Within r2SCAN+rVV10, a surface O atom (bonded to Si; accepting 3 H bonds from N; level with the adsorbate-free surface's top heavy atom) beside reacted Ta(NMe2)5 (turned into C10H31N5Ta (with H from the slab, with no bond to the surface)) on β-Si3N4(0001) with 6.0 OH and 6.0 NH per nm² (coverage 0.67 per nm²) (remark: the surface is metastable, as it has a lower form; other products may be lower) is found to have an oxygen–silicon bond length of 1.58 Å and a closest H···acceptor contact distance in hydrogen bonds received from N–H groups of 1.62 Å.

A surface O atom (bonded to Si, and to Zn of the adsorbate; 0.4 Å below the adsorbate-free surface's top heavy atom) beside the adsorbed product of the step O-ZnCl* + H → O-Zn* + HCl (earlier: ZnCl2 binds at O-H and loses Cl as HCl) on α-cristobalite SiO2(101) surface with 4.9 single silanol groups per nm² (at a coverage of 0.61/nm²) was studied in r2SCAN+rVV10 (remark: the product may have lower forms), where its oxygen–silicon bond length equals 1.59 Å and its length of the O-Zn bond to the adsorbed species equals 1.85 Å.